{"compound": "Y₂Si₂O₇ in non-crystalline form", "system": "one H2O molecule, at one cell's bottleneck, in a ring of 3 Y, 3 Si and 6 O atoms, centred 1.67 Å from the nearest atom of the undisturbed glass, closest contact H to O 1.72 Å", "method": "r2SCAN+rVV10", "remark": "not checked against measurements; a learned potential made the glass; for the intact gas, which may also react with the glass; a lower path may be missing", "gas permeation barrier, taken as the maximum insertion energy along the easiest path through the glass with respect to the free gas [eV]": 1.22, "diffusion barrier (highest point on the lowest-barrier path through the glass, relative to the lowest-energy site) [eV]": 2.96, "ΔZPE (permeation barrier) [eV]": 0.13}